r²SCAN run on Cu (space group Fm-3m), (100) cleavage through a layer of substitutional Y on Cu sites, 1 Y per 4 primitive in-plane unit cells (planar density 3.92 × 10¹⁴ cm⁻²), electrically neutral cell, fracture plane between layers initially 1.79 Å apart finished: rigid separation energy (at a rigid opening of 0.25 Å) = 0.216 J/m², rigid separation energy (at a rigid opening of 0.45 Å) = 0.552 J/m², rigid separation energy (at a rigid opening of 0.61 Å) = 0.856 J/m², rigid separation energy (at a rigid opening of 0.65 Å) = 0.934 J/m², rigid separation energy (at a rigid opening of 0.9 Å) = 1.398 J/m², rigid separation energy (at a rigid opening of 1.4 Å) = 2.124 J/m²